Simulation summary

Crystal & Space group & Case & Theory & Remark & Result \\
\hline
TiSiC$_{2}$ & No. 156 & - & PET-OMat-S (machine-learned potential) & - & elastic stiffness coefficient c$_{44}$ 52.99 GPa; ν$_{H}$ 0.297; longitudinal wave velocity of the polycrystalline aggregate 9.023 km s⁻¹; transverse elastic wave velocity in the polycrystal 4.851 km s⁻¹; θ$_{D}$ from elastic constants 706.6 K \\
rock-salt TaC & No. 225 & ε_[001] = -1.5%, uniaxial & GGA-PBEsol & - & lowest zone-center optical phonon frequency (negative if imaginary) 553.2 1/cm \\
Sr2AlTaO6 & P4/mmm & +0.75% biaxial strain in the (110) plane & PET-OMat-S (machine-learned potential) & - & E(ε) − E(0) 1.392 meV atom⁻¹; avg. in-plane stress (+ = tension) 2.388 GPa \\
Ga2Al3AsSb4 & Imm2 & - & PBE+D3 & - & hole eff. mass (directional harmonic avg.) 0.106 m_e \\
Au$_{2}$In$_{3}$Sn & No. 166 & 50% unlike-species pairs, R$\bar{3}$m ordering & revPBE & - & mean density of states in a window of roughly ±0.4 eV centred on E$_{F}$ 0.336 states/eV per atom \\
ordered ZnS$_{0.2}$Se$_{0.6}$Te$_{0.2}$ & No. 44 & biaxially strained by +0.8% in the (001) plane & PET-OMAD-S (machine-learned potential) & - & atomic volume 23 Å³ per atom \\
hcp V & P63/mmc & - & GGA-PBE & - & mean density of states in a window of roughly ±0.2 eV centred on E$_{F}$ 1.795 states/eV per atom \\
ordered Hf$_{0.5}$Zr$_{0.5}$ & No. 187 & pressure: 4.5 GPa & GGA-PBEsol & - & ΔV/V -3.884 % \\
ordered LiTa$_{0.5}$Nb$_{0.5}$O$_{3}$ & No. 148 & biaxially strained by +4.5% in the (0001) plane & DFT-LDA & doubtful & electron effective mass m* 0.59 m_e \\
Sb$_{2}$RuFeO$_{6}$ & No. 25 & - & r²SCAN & - & mean density of states in a window of roughly ±0.2 eV centred on E$_{F}$ 0.676 states/eV per atom; near-E$_{F}$ spin polarization -27.07 %; maximum spin magnetic moment on a single atom 3.709 μB \\
ordered Ta$_{0.75}$Nb$_{0.25}$C & No. 12 & - & TPSS & doubtful: it includes the strain energy of another functional's geometry & formation enthalpy -0.7 eV per atom \\
ordered ZnSe$_{0.5}$Te$_{0.5}$ & No. 156 & uniaxially strained by -3.6% along [0001], zero transverse strain & Stillinger-Weber (force field) & - & E(ε) − E(0) 11.54 meV atom⁻¹; axial stress under uniaxial loading (tensile positive) -4.167 GPa \\